free-standing (100) slab of antipolar orthorhombic (Pbca) Hf0.5Zr0.5O2 with 5 cation layers, pristine surface, alternating planes of hafnium and zirconium, indexed using lattice parameters 10.0, 5.2 and 5.1 Å by one-shot HSE06 on r²SCAN+rVV10 orbitals and geometries (remark: not checked against measurements; it may have no barrier to the lower form; only metastable) → surface energy per unit area (mean of both faces) 1.93 J/m², energy above the bulk monoclinic (P21/c) polymorph 692.4 meV per cation